- w-BN: SevenNet-l3i5 (machine-learned potential) bulk modulus K 380 GPa [measured: bulk modulus = 400 GPa (wurtzite, 300 K)]
- tetragonal Ca6GeO2Sn (P4/mmm, No. 123): DFT (LDA) bulk modulus K 65 GPa
- cubic NbW (Pm-3m, No. 221): DFT (r2SCAN) bulk modulus K 243 GPa
- rhombohedral LuO3Sc (R-3c, No. 167): SevenNet-0+D3(BJ) (machine-learned potential) bulk modulus K 138 GPa
- B6N5P (Cm): GFN1-xTB (tight binding) bulk modulus K 317 GPa
- monoclinic MgO8Ta2Zr (P2, No. 3): DFT-PBEsol bulk modulus K 166 GPa
- Sr2MnCrO6 (P4/mmm): PET-OMat-S (machine-learned potential) bulk modulus K 141 GPa
- monoclinic BiSb3Se6 (Cm, No. 8): MACE-MPA-0+D3(BJ) (machine-learned potential) bulk modulus K 36 GPa